Q: What does r²SCAN+rVV10 give for the band of the bend of OH bonded to La and Si (one mode per cell) at the reacting site after the step La-O-H* + Hf(NMe2)4 → La-O-Hf(NMe2)3* + HNMe2 (earlier: LaCp3 binds at O-H and loses Cp as CpH, then H2O replaces the grafted group's Cp with OH, releasing CpH (twice)) on SiO$_{2}$(101) (α-cristobalite, 4.9 single silanols/nm²) (lateral cell size 1.6 nm²) (remark: other bonds also changed, which the equation doesn't show; the product may have lower forms)?
A: The share of the named motion in the band is 65 %.